Calculated properties

r2SCAN+rVV10 with HSE06 band edges gives a vacant selenium site (Va_Se) in CdMg2SeS2 [Cmc2_1] a photoluminescence linewidth at 300 K for recombination of a valence-band hole with the defect in charge state +1 of 0.62 eV.
When Gd2O3 (Ia-3) is measured, the electron affinity is 2.5 eV. r2SCAN gives the (100) facet of B-type gadolinia (outermost layer half a layer of O, subsurface GdO, from the bulk band edges) an electron affinity of 2.13 eV.
HSE06 gives the (22-3) facet of W3Ca2O8 [Cm] (outermost layer W2O4 (out of W3Ca2O8), subsurface W3Ca2O8, from the bulk band edges) an IP of 5.42 eV.
r2SCAN gives the (101) facet of U3Si2C2 [I4/mmm] (outermost layer Si, subsurface C) a μ_loc (topmost U atoms) of 1.83 Bohr magnetons.
r2SCAN gives the (11-21) facet of AgGdGe [P-62m] (outermost layer AgGe, subsurface Gd) a WF of 3.78 eV.
r2SCAN with HSE06 band edges predicts that a vacant sulfur site (Va_S) in Sc2SeS2 [Immm] (remark: further charges may be stable) has a number of unpaired electrons in the +2 charge state of 0.00, a number of unpaired electrons in the +1 charge state of 1 and a number of unpaired electrons in the 0 charge state of 0.00.
r2SCAN+rVV10 with HSE06 band edges gives P on Si's site in Ba2SiSe4 [P21/m] (in the growth that favours it most) (remark: further charges may be stable) a ΔH_f (E_F = E_VBM + E_g/2) of 0.89 eV.
r2SCAN with HSE06 band edges gives a vacant germanium site (Va_Ge) in ternary skutterudite Rh2Ge3Se3 (18f lattice site located at 0.01, 0.17, 0.84) (remark: further charges may be stable) a ZPL energy for electron capture by the -1 charge state of 0.65 eV, a d_FC (electron capture, initial charge state -1) of 0.11 eV, an average phonon energy ⟨ħω⟩ for electron trapping at a defect of charge -1 of 22 meV, a lower bound on the HR factor for electron capture at charge -1 of 4.8, a classical nonradiative multiphonon (NMP) barrier for electron capture in charge state -1 of 0.69 eV and a luminescence peak if a centre of charge -1 captures an electron radiatively of 0.54 eV.
r2SCAN+U gives the (10-2) facet of BaCaVO9P2 [P2_1/c] (outermost layer Ba, subsurface O) a tensile surface stress τ averaged over in-plane directions of 0.1 N/m.
HSE06 predicts that C on La's site in hexagonal La2O3 [P-3m1] (remark: C_La(-3) can rearrange into a lower defect; C_La can rearrange into a lower defect; the host may rearrange around C_La(-3)) has a (+1/-3) charge transition level above the VBM of 4.03 eV and a (+1/-3) charge transition level below the CBM of 1.27 eV.
r2SCAN predicts that the (010) facet of scandium sesquisulfide (Sc2S3) [Fddd] (outermost layer Sc2S3, subsurface Sc2S3, from the bulk band edges) has an IP of 5.82 eV.
r2SCAN with HSE06 band edges gives nitrogen on the sulfur site (N_S) in AlAgSeS [Cc] (defect formation energy minimized over growth conditions) (remark: further charges may be stable) an E_f(q = 0, E_F = E_VBM) of 2.62 eV and an E_f(q = -1, E_F = E_VBM) of 3.32 eV.
HSE06 gives the (110) facet of ordered GeTe0.5Se0.5 [Pmc2_1] (outermost layer Ge2TeSe, subsurface Ge2TeSe, from the bulk band edges) an electron affinity of 3.92 eV.
HSE06 predicts that the (221) facet of ordered Sr0.75Ca0.25O [Cmmm] (outermost layer Sr2O2, subsurface SrCaO2, from the bulk band edges) has an IP of 4.56 eV.
r2SCAN gives the (100) facet of ZrP2S6 [P4_2/m] (outermost layer P, subsurface 2 S) a tensile surface stress τ averaged over in-plane directions of 0.1 N/m.
r2SCAN gives the (001) facet of CsMgCl3·6H2O [C2/c] (outermost layer half a layer of CsCl2, subsurface H, from the bulk band edges) an IP of 7.18 eV.
HSE06 gives the complex formed by zirconium on the gallium site and zinc on the gallium site (Zr_Ga–Zn_Ga) in beta-gallium(III) oxide an association energy (Zn_Ga⁰ + Zr_Ga⁺¹ → (Zn_Ga-Zr_Ga)⁺¹, energy cost of separating the pair) of 0.18 eV and an association energy (Zn_Ga⁻¹ + Zr_Ga⁺¹ → (Zn_Ga-Zr_Ga)⁰, energy cost of separating the pair) of 0.56 eV.
HSE06 gives the (110) facet of InMg2AgSe4 [Cm] (outermost layer Ag, subsurface Se, from the bulk band edges) an electron affinity of 4.50 eV.
HSE06 predicts that the (0001) facet of 2H-tungsten telluride (outermost layer Te, subsurface W, from the bulk band edges) has an IP of 4.88 eV.
r2SCAN+rVV10 predicts that the (103) facet of BeCu2GeTe4 [I-4] (outermost layer Cu, subsurface Te, from the bulk band edges) has an electron affinity of 5.10 eV.
r2SCAN predicts that a random alloy of B0.933Ir0.067As [F-43m] has a heat of mixing of 67.8 meV atom⁻¹, a regular solution parameter Ω of 2.179 eV per shared site, a crystallographic density D_x of 5.74 g/cm³ and a volume expansion relative to Vegard's rule of 0.5 %.
r2SCAN+rVV10 gives the (100) facet of C7H3NO4Pb [P2_1/c] (outermost layer half a layer of H, subsurface H) a cleavage energy of 16.7 meV Å⁻² and a tensile surface stress τ averaged over in-plane directions of -0.1 N/m.
r2SCAN predicts that the (100) surface of GeV4S8 [F-43m] (ending in 2 S over 2 S and 2 V, from the bulk band edges) has an IP of 5.29 eV.
r2SCAN gives GdInO3 [P63cm] a ΔE_hull of 0.0 meV atom⁻¹, a cohesive energy of the solid of 5.78 eV per atom and a crystallographic density D_x of 7.38 g/cm³.
HSE06 predicts that the complex formed by titanium on the silicon site and phosphorus on the silicon site (Ti_Si–P_Si) in 4H-silicon carbide [P6_3mc] has an association energy (E_F at the VBM, energy cost of separating the pair) of 0.03 eV, an association energy (E_F at midgap, energy cost of separating the pair) of 0.03 eV, an association energy (E_F at the CBM, energy cost of separating the pair) of 0.60 eV and an association energy (neutral pair from neutral constituents, energy cost of separating the pair) of 0.72 eV.
r2SCAN+rVV10 with HSE06 band edges gives an antimony antisite on the scandium site (Sb_Sc) in ScCuSb2S5 [Cmc2_1] (remark: further charges may be stable) a spectral width of the emission at T = 300 K (e⁻ capture, initial q = +2) of 0.31 eV.
r2SCAN predicts that the (010) facet of CsUO5SeCl [P2_1/c] (outermost layer half a layer of Cs, subsurface O, Cl, 2 O, USe, O, O, O, O, USe, 2 O, Cl, O, 2 Cs and O) has a surface formation energy of 0.30 J m⁻².
r2SCAN with HSE06 band edges predicts that Mg on Y's site in YAl3N4 [Cm] (remark: Its formation energy is below zero at every Fermi level, so either the crystal takes up this defect in bulk, or a competing phase that would limit it isn't listed) has a ZPL energy for electron capture by the 0 charge state of 2.51 eV, a d_FC (electron capture, initial charge state 0) of 0.67 eV, an average phonon energy ⟨ħω⟩ for electron trapping at a defect of charge 0 of 67 meV, a lower bound on the HR factor for electron capture at charge 0 of 9.9, a classical nonradiative multiphonon (NMP) barrier for electron capture in charge state 0 of 1.27 eV and a luminescence peak if a centre of charge 0 captures an electron radiatively of 1.84 eV.
r2SCAN predicts that the (110) facet of Rh3Te2 [Cmcm] (outermost layer half a layer of Te, subsurface Te) has a surface formation energy of 0.67 J m⁻².
r2SCAN predicts that the complex formed by strontium on the hafnium site and scandium on the hafnium site (Sr_Hf–Sc_Hf) in o-hafnia [Pca2_1] (remark: the host may rearrange around Sc_Hf–Sr_Hf(+1); the host may rearrange around Sr_Hf(+1)) has an association energy (Sc_Hf⁰ + Sr_Hf⁺¹ → (Sc_Hf-Sr_Hf)⁺¹, energy cost of separating the pair) of 0.67 eV.
r2SCAN+rVV10 with HSE06 band edges gives the oxygen self-interstitial (O_i) in strontium selenite (SrSeO3) [P2_1/c] (defect formation energy minimized over growth conditions) (remark: further charges may be stable) a ΔH_f (E_F = E_VBM + E_g/2) of 0.91 eV.
CCSD(T) embedded in RPA+ predicts that interstitial sulfur (S_i) diffusion in zinc-blende aluminum arsenide (-2 charge state) (remark: r2SCAN's value in the smaller cell, where this and the later corrections are taken, differs from the larger cell's by 0.24 eV) has a ΔE_m for three-dimensional migration of 1.42 eV.